{"formula": "Ga2BaAs2", "sg": "I4/mmm", "xc": "r2SCAN", "net spin moment [μ_B/atom]": 0.00}
{"formula": "Al5W2Ta8", "sg": "Cmmm", "xc": "PBE", "net spin moment [μ_B/atom]": 0.00}
{"formula": "ferric arsenate", "sg": "Imma", "xc": "r²SCAN+U", "net spin moment [μ_B/atom]": 0.00}
{"formula": "Pb4AuRb3", "sg": "Pmmn", "xc": "r2SCAN", "net spin moment [μ_B/atom]": 0.00}
{"formula": "CrGaRb2Cl6", "sg": "Fm-3m", "xc": "r²SCAN+U", "net spin moment [μ_B/atom]": 0.00}
{"formula": "cubic perovskite KMnF3", "sg": "Pm-3m", "xc": "r²SCAN+U", "net spin moment [μ_B/atom]": 0.00}
{"formula": "AlCu3S3", "sg": "P-31m", "xc": "HSE06", "net spin moment [μ_B/atom]": 0.00}
{"formula": "barium vanadium sulfide", "sg": "Fdd2", "xc": "r2SCAN", "net spin moment [μ_B/atom]": 0.00}